formula & space group & case & experimental value & method & remark & result \\
\hline
ZnMnSi$_2$O$_6$ & C2/c & - & - & r2SCAN, with HSE06's ε∞ & - & wavenumber of the highest vibrational mode at the Brillouin zone center with TO–LO splitting 1112 1/cm; static birefringence Δn(0) 0.791 \\
InSb2Se3 & P-3m1 & - & - & r2SCAN+rVV10 & - & modulus of rigidity (G) 11 GPa; tensile modulus 31 GPa \\
Hg$_2$NiTeO$_6$ & R$\bar{3}$ & - & - & r2SCAN+U & - & atomic volume 11.9 A^3/atom \\
Cd$_2$SiO$_4$ & Pnma & - & Cd2SiO4 (Fddd): size of the birefringence = 0.014 (at 589 nm) & HSE06, of the electrons alone, at long wavelengths & - & birefringence magnitude 0.037; refraction index 1.811 \\
Ag$_3$In$_2$ & P$\bar{3}$m1 & (11$\bar{2}$2) face & - & r2SCAN & perhaps lowered by a distortion & E$_{surf}$ 0.44 J/m² \\
Ag$_2$BeSnTe$_4$ & I$\bar{4}$ & temperature: 300 & - & Boltzmann equation in r2SCAN+rVV10 & - & isotropically averaged lattice contribution to the thermal conductivity at 300 K (vdW-corrected r2SCAN) 1.58 W m⁻¹ K⁻¹; lattice contribution to the thermal conductivity along the least conducting axis at 300 K, calculated by solving the BTE with the r²SCAN functional 1.49 W m⁻¹ K⁻¹; r2SCAN Boltzmann-transport lattice thermal conductivity anisotropy (highest/lowest direction) at 300 K 1.08; average relative linewidth ⟨Γ/ω⟩ at 300 K from the r2SCAN phonon Boltzmann equation 3.02 %; coherence fraction κ$_C$/(κ$_P$ + κ$_C$) at 300 K from r2SCAN BTE calculations 4.80 % \\
BeSiP$_2$ & I$\bar{4}$2d & - & - & GW (G₀W₀@r2SCAN) & - & calculated VBM–CBM gap 2.10 eV \\
Ba$_7$Pd$_5$ & C2/m & - & - & r2SCAN & - & atomic volume 36.8 A^3/atom \\